DFT results

[vdW-DF2] atomic H adsorbed on Mo(110), with half a layer of O in threefold hollows (2×1), at an adsorbate coverage of 0.89 per square nanometre: shortest H-Mo bond length between adsorbate and surface = 1.89 angstrom